DFT results

- Hf3Zr2 in C2/m, (001) surface, 21.7 Å film: DFT (LDA) (remark: doubtful: it includes the strain energy of another functional's geometry) surface formation energy 2.2 J m-2
- Ni3Sn4(110) surface in C2/m, #12, 3.9 Å film: DFT (LDA) (remark: doubtful: it includes the strain energy of another functional's geometry) surface formation energy 1.3 J m-2